Simulation summary

(2×1) Si(001) with H termination everywhere else, band of the umbrella of SiH3 bonded to Si (2 modes per cell) at the reacting site after the step Si2H6(g) → SiH3* + SiH3* (at the two atoms of one dimer (bare Si and bare Si)), cell covering 2.4 square nanometres by PBEsol (remark: the product may have lower forms) → harmonic vibrational frequency (intensity-weighted average) 803 cm^-1
low quartz (SiO2), complex formed by a carbon-on-oxygen substitution and the hydrogen interstitial (C_O–H_i), charge -1, C1 symmetry, local vibrational mode: the 2nd highest of 2, a bend or wag of H across its bond to C, in a phonon gap by r2SCAN (remark: its lab check passed, but had no case like this) → ω_harm 927 cm^-1, vibrational frequency in the harmonic approximation with the defect's C labelled as ¹³C rather than ¹²C 926 cm^-1